According to r2SCAN, SrAgAs in No. 194 has a mean linear thermal expansivity at 100 K of 12.7 ppm/K, a mean linear thermal expansivity at 200 K of 15.1 ppm/K, a mean linear thermal expansivity at 300 K of 15.6 ppm/K, a mean linear thermal expansivity at 400 K of 15.8 ppm/K, a mean linear thermal expansivity at 500 K of 15.9 ppm/K and a mean linear thermal expansivity at 700 K of 16.0 ppm/K.
At the r2SCAN level, wurtzite ZnS in No. 186 shows a mean linear thermal expansivity at 100 K of 2.4 ppm/K, a mean linear thermal expansivity at 200 K of 5.9 ppm/K, a mean linear thermal expansivity at 300 K of 7.2 ppm/K, a mean linear thermal expansivity at 400 K of 7.7 ppm/K, a mean linear thermal expansivity at 500 K of 8.0 ppm/K and a mean linear thermal expansivity at 700 K of 8.2 ppm/K. In the lab, it shows a linear thermal expansion coefficient of 6.2 10⁻⁶/K (wurtzite 2H, 298 K, average coefficient).
According to r2SCAN, bcc Fe has a mean linear thermal expansivity at 1000 K of 13.3 ppm/K and a mean linear thermal expansivity at 1300 K of 13.5 ppm/K.
According to r2SCAN, 15R-SiC in No. 160 has a mean linear thermal expansivity at 1000 K of 5.0 ppm/K and a mean linear thermal expansivity at 1300 K of 5.2 ppm/K.
According to r2SCAN, monoclinic LaPO₄ has a mean linear thermal expansivity at 1000 K of 9.3 ppm/K and a mean linear thermal expansivity at 1300 K of 9.4 ppm/K.
At the r2SCAN level, apatite-type Sr₁₀(PO₄)₆S shows a mean linear thermal expansivity at 1000 K of 13.2 ppm/K and a mean linear thermal expansivity at 1300 K of 13.3 ppm/K.
According to r2SCAN, CuGeSiP3 in Cm has a mean linear thermal expansivity at 1000 K of 7.5 ppm/K and a mean linear thermal expansivity at 1300 K of 7.6 ppm/K.
According to r2SCAN, cubic perovskite SrGeO₃ has a mean linear thermal expansivity at 1000 K of 14.1 ppm/K and a mean linear thermal expansivity at 1300 K of 14.2 ppm/K.
At the r2SCAN level, Ca₅P₈ in No. 12 shows a mean linear thermal expansivity at 100 K of 7.0 ppm/K, a mean linear thermal expansivity at 200 K of 10.9 ppm/K, a mean linear thermal expansivity at 300 K of 12.1 ppm/K, a mean linear thermal expansivity at 400 K of 12.7 ppm/K, a mean linear thermal expansivity at 500 K of 12.9 ppm/K and a mean linear thermal expansivity at 700 K of 13.1 ppm/K.
According to r2SCAN+U, orthorhombic GdVO₃ has a mean linear thermal expansivity at 1000 K of 8.8 ppm/K and a mean linear thermal expansivity at 1300 K of 8.9 ppm/K.
According to r2SCAN+rVV10, zinc-blende InSb has a mean linear thermal expansivity at 1000 K of 5.4 ppm/K and a mean linear thermal expansivity at 1300 K of 5.4 ppm/K.
According to r2SCAN, antifluorite Mg₂Ge has a mean linear thermal expansivity at 100 K of 8.4 ppm/K, a mean linear thermal expansivity at 200 K of 13.4 ppm/K, a mean linear thermal expansivity at 300 K of 14.9 ppm/K, a mean linear thermal expansivity at 400 K of 15.4 ppm/K, a mean linear thermal expansivity at 500 K of 15.7 ppm/K and a mean linear thermal expansivity at 700 K of 15.9 ppm/K. In the lab, it shows a linear thermal expansion coefficient of 15 10⁻⁶/K (300 K).
At the r2SCAN level, InGa₃O₆ in No. 2 shows a mean linear thermal expansivity at 100 K of 1.3 ppm/K, a mean linear thermal expansivity at 200 K of 3.6 ppm/K, a mean linear thermal expansivity at 300 K of 5.0 ppm/K, a mean linear thermal expansivity at 400 K of 5.8 ppm/K, a mean linear thermal expansivity at 500 K of 6.3 ppm/K and a mean linear thermal expansivity at 700 K of 6.7 ppm/K.
According to r2SCAN, CeCo4B4-type YRh₄B₄ has a mean linear thermal expansivity at 1000 K of 9.6 ppm/K and a mean linear thermal expansivity at 1300 K of 9.7 ppm/K.
At the r2SCAN level, SrAlSi in No. 187 shows a mean linear thermal expansivity at 100 K of 9.4 ppm/K, a mean linear thermal expansivity at 200 K of 12.7 ppm/K, a mean linear thermal expansivity at 300 K of 13.8 ppm/K, a mean linear thermal expansivity at 400 K of 14.3 ppm/K and a mean linear thermal expansivity at 500 K of 14.6 ppm/K.
At the r2SCAN+rVV10 level, Zn₄TeSe₃ in No. 160 shows a mean linear thermal expansivity at 1000 K of 8.2 ppm/K and a mean linear thermal expansivity at 1300 K of 8.2 ppm/K.